Simulation summary

At the r²SCAN molecular dynamics level, the N primary knock-on atom (PKA) in boron nitride (F-43m, No. 216) (4 B nearest neighbours, 184-atom supercell at 0 K, initial velocity ~3° from [-1-1-1] and 3° from the vector to one of those neighbours, aimed to miss the B atom 1.6 Å ahead by 0.1 Å) (remark: not checked against measurements; from the kinematics of one head-on collision with a free atom) shows a threshold H ion energy for any lasting displacement damage of 371 eV, a threshold He ion energy for any lasting displacement damage of 135 eV, a threshold B ion energy for any lasting displacement damage of 94.6 eV, a threshold F ion energy for any lasting displacement damage of 95.2 eV, a threshold Ar ion energy for any lasting displacement damage of 121 eV and a threshold As ion energy for any lasting displacement damage of 175 eV. At the r²SCAN molecular dynamics level, the Sb primary knock-on atom (PKA) in gallium antimonide (F-43m, No. 216) (struck atom bonded to 4 Ga, 144 atoms per cell, 0 K, momentum transfer along [1 0.08 0.09], 55° off the direction to a bonded atom, Ga lying 4.8 Å downrange at a lateral offset of 1.6 Å) (remark: not checked against measurements; the atoms were still rearranging at a trajectory's end; from the kinematics of one head-on collision with a free atom) shows a threshold H ion energy for any lasting displacement damage of 384 eV, a threshold He ion energy for any lasting displacement damage of 101 eV, a threshold B ion energy for any lasting displacement damage of 41.7 eV, a threshold F ion energy for any lasting displacement damage of 26.8 eV, a threshold Ar ion energy for any lasting displacement damage of 16.8 eV and a threshold As ion energy for any lasting displacement damage of 13.3 eV.